TASK predicts that an O vacancy near the interface of amorphous ZrO2 on amorphous SiO2 (0.3 Å into the amorphous ZrO2 from interface 1, at a site bonded to 1 Si + 1 Zr) (remark: one site in one model; a metastable level in HSE06; the same calculation in HSE06 missed its lab check) has a transition level above valence band of amorphous ZrO2 (+1/0) of 2.06 eV.
TASK gives an O vacancy near the interface of amorphous ZrO2 on amorphous Al2O3 (5.2 Å into the amorphous Al2O3 from interface 2, at a site bonded to 3 Al) (remark: one site in one model; a metastable level in HSE06; a lower structure may be missing; the same calculation in HSE06 missed its lab check) a transition level above valence band of amorphous ZrO2 (+2/+1) of 4.12 eV.